formula  case  functional  remark  result
α-cristobalite SiO2(101) with 4.9 single silanols per nm²  reaction O-Hf(NEtMe)3* + H2Se → O-Hf(NEtMe)2(SeH)* + HNEtMe (co-reactant's ligand exchange; following O-H* + Hf(NEtMe)4 → O-Hf(NEtMe)3* + HNEtMe; the grafted Hf is bonded to one O and one OH of the surface), 1.63 nm² cell  HSE06-D3(BJ)//r2SCAN+rVV10  not checked against measurements  E_ads before reaction (negative = bound) -0.52 eV; energy of the separated products relative to the separated reactants, at the best site found -0.69 eV
Cl-covered Si(001)-2×1, strained by +3.0% in its plane  reaction SiH4(g) + Cl* → H* + SiH3Cl(g) (exchange with a surface group; the two bonds swap partners) at a surface Si atom, 2.51 nm² cell  RPBE//r2SCAN+rVV10  not checked against measurements  E_ads before reaction (negative = bound) 0.08 eV; reaction energy ΔE, separated reactants → separated products -0.14 eV; reaction energy from separated reactants to adsorbed products, before desorption 0.65 eV; desorption energy of the gaseous product -0.79 eV